Simulation summary

formula; space group; theory; density [g/cm³]; energy above competing phases [meV/atom]
Hg3F2; Fdd2; r²SCAN+D4; 10.48; 52